Computed values

initially bare TiN(100) with 2.8 O_N substitutions per nm², recoil ejection of TiO2 from the surface, kick along the outward normal to the entire TiO2 group with the ligands it shares with neighbours, 3 Ti–N and 8 O–Ti surface bonds, Ti 0.22 Å beneath the top atom, cell area 0.71 nm², 0 K by r2SCAN molecular dynamics (remark: not checked against measurements) → outward kinetic energy left to the TiO2 once it has escaped (estimated after a recoil of 16.18 eV) 0.13 eV, outward kinetic energy left to the TiO2 once it has escaped (estimated after a recoil of 23.2 eV) 8.24 eV